Simulation summary

HSE06 hybrid DFT predicts that AlGaO2 (Cc) (remark: doubtful: it includes the strain energy of another functional's geometry) has a ΔH_mix relative to GaO (Imm2) and AlO (Imm2) of -49.55 meV/atom.